When Sc2Cu2Si3 (space group Cmcm) is calculated with r2SCAN, the total magnetic moment per atom is 0.00 μB per atom.
We ran r2SCAN on CrB-type ThPt and found that its ρ is 14.38 g/cm3, its ΔE vs. competing phases is -138 meV atom⁻¹, its E_coh is 7.10 eV atom⁻¹ and its density of states at the Fermi level is 0.61 per eV per atom.
We ran HSE06 on SrPd3O4 (space group Pm-3n) and found that its total magnetic moment per atom is 0.00 μB per atom.
We ran Boltzmann equation in PET-MAD, on a structure that the potential relaxed and DFT didn't on CaHfNi2Sb2 (space group P-4m2) (temperature: 300) and found that its wave-like tunneling fraction of κ_L at 300 K from the Boltzmann transport equation with a machine learning potential is 2.02 %, its proportion of heat-carrying phonon scattering due to 4-phonon interactions at 300 K (Peierls-Boltzmann equation, machine-learning force field) is 3.8 %, its mean free path above which phonons carry half of the heat at 300 K (Boltzmann transport, machine-learned potential) is 22.9 nm, its BTE-calculated a-axis lattice thermal conductivity κ_L at T = 300 K using a machine learning potential (MLP) is 4.82 W/(m·K), its κ_lat along the b axis at 300 K from the phonon Boltzmann equation with a machine-learned potential is 4.82 W/(m·K) and its c-axis lattice thermal conductivity at 300 K from the Boltzmann transport equation with a machine-learned potential is 3.74 W/(m·K).
When the (001) face of Ni5SnTe2 (space group I4/mmm) is calculated with r2SCAN+rVV10, the specific surface energy is 0.24 J m-2.
We ran r2SCAN on A15 Ti3Sb and found that its maximum atomic magnetic moment μ_max is 0.59 μ_B, its saturation magnetization is 0.42 T, its unsigned degree of spin polarisation at E_F is 3 % and its min(E_non-FM) − E_FM is 13 meV per magnetic atom.
When the (100) face of HfTi5O12 (space group Cmmm) is calculated with r2SCAN, the specific surface energy is 0.66 J m-2.
We ran r2SCAN on CaTa3O6 (space group Immm) and found that its shear modulus is 111 GPa and its elastic modulus is 283 GPa.
We ran PBEsol on Y2W3O12 (space group P-1) (temperature: 300) and found that its lattice thermal conductivity along the most conductive direction at 300 K from the Boltzmann transport equation with PBEsol is 1.40 W/(m·K), its PBEsol-BTE mean phonon thermal conductivity at 300 K neglecting phonon-isotope scattering is 1.28 W/(m·K), its four-phonon scattering fraction for heat-carrying phonons at 300 K (BTE, PBEsol) is 13.9 %, its PBEsol BTE phonon MFP at 50% thermal conductivity accumulation at 300 K is 5.2 nm, its κ_lat (a axis, 300 K, PBEsol BTE) is 1.27 W/(m·K) and its lattice thermal conductivity along the b axis at 300 K from the Boltzmann transport equation with PBEsol is 1.38 W/(m·K).
When the (010) face of ScPdZn (space group Cmcm) is calculated with r2SCAN, the specific surface energy is 1.46 J m-2.
When Zn3BeSe4 (space group P-43m) is calculated with DD-RSH-CAM with spin-orbit coupling, the calculated energy gap is 3.52 eV.
When Cs6TlGaSb4 (space group P2_1/m) is calculated with r2SCAN, the bulk modulus B is 11 GPa.